First-principles data

bare Ru(0001), H2O adsorbed on a full inhibitor layer of HCOOH (bound by HCOOH → CHO2* + ½ H2; 7.6 per nm²), 1.57 nm² cell by RPBE//r2SCAN+rVV10 (remark: r2SCAN+rVV10 missed its lab check on layers' densities and losses) → molecular adsorption energy, E(surface + molecule) − E(surface) − E(molecule) 0.13 eV